First-principles data

Task: estimate the DFT (r2SCAN) result for pyrochlore lanthanum hafnate.
Answer: rms displacement along one axis at 298 K (La) 0.081 Å, rms displacement along one axis at 298 K (Hf) 0.057 Å and rms displacement along one axis at 298 K (O) 0.080 Å

Q: What does DFT (r2SCAN) give for Th3Ge2 in P4/mbm?
A: The rms displacement along one axis at 298 K (Th) is 0.080 Å and the rms displacement along one axis at 298 K (Ge) is 0.082 Å.

Task: estimate the DFT (r2SCAN) result for Ni2P2Sr in No. 139.
Answer: rms displacement along one axis at 298 K (Sr) 0.091 Å, rms displacement along one axis at 298 K (Ni) 0.095 Å and rms displacement along one axis at 298 K (P) 0.091 Å

Q: What does DFT (r2SCAN) give for CuN6O12PbTl2 in No. 69?
A: The rms displacement along one axis at 298 K (Tl) is 0.206 Å, the rms displacement along one axis at 298 K (Pb) is 0.115 Å, the rms displacement along one axis at 298 K (Cu) is 0.116 Å, the rms displacement along one axis at 298 K (N) is 0.132 Å and the rms displacement along one axis at 298 K (O) is 0.162 Å.

Task: estimate the DFT (r2SCAN) result for N3VZn2 in No. 36.
Answer: rms displacement along one axis at 298 K (Zn) 0.080 Å, rms displacement along one axis at 298 K (V) 0.060 Å and rms displacement along one axis at 298 K (N) 0.074 Å

Task: estimate the DFT (r2SCAN) result for silver tetrafluoroborate (AgBF4) in No. 62.
Answer: rms displacement along one axis at 298 K (Ag) 0.161 Å, rms displacement along one axis at 298 K (B) 0.133 Å and rms displacement along one axis at 298 K (F) 0.181 Å

Q: What does r2SCAN+U give for Ca2Na3O6W in No. 12?
A: The rms displacement along one axis at 298 K (Na) is 0.111 Å, the rms displacement along one axis at 298 K (Ca) is 0.074 Å, the rms displacement along one axis at 298 K (W) is 0.060 Å and the rms displacement along one axis at 298 K (O) is 0.078 Å.

Q: What does DFT (r2SCAN) give for InO6TeY in No. 163?
A: The rms displacement along one axis at 298 K (Y) is 0.068 Å, the rms displacement along one axis at 298 K (In) is 0.071 Å, the rms displacement along one axis at 298 K (Te) is 0.056 Å and the rms displacement along one axis at 298 K (O) is 0.080 Å.

Q: What does r2SCAN+rVV10 give for SbScTe3 in No. 62?
A: The rms displacement along one axis at 298 K (Sc) is 0.116 Å, the rms displacement along one axis at 298 K (Sb) is 0.151 Å and the rms displacement along one axis at 298 K (Te) is 0.122 Å.

Task: estimate the r2SCAN+U result for alpha-O4TeV.
Answer: rms displacement along one axis at 298 K (V) 0.072 Å, rms displacement along one axis at 298 K (Te) 0.073 Å and rms displacement along one axis at 298 K (O) 0.091 Å

Q: What does DFT (r2SCAN) give for bismuth dioxide (BiO2) in No. 15?
A: The rms displacement along one axis at 298 K (Bi) is 0.076 Å and the rms displacement along one axis at 298 K (O) is 0.096 Å.

Q: What does r2SCAN+rVV10 give for AsBr3Ca3 in No. 221?
A: The rms displacement along one axis at 298 K (Ca) is 0.104 Å, the rms displacement along one axis at 298 K (As) is 0.089 Å and the rms displacement along one axis at 298 K (Br) is 0.169 Å.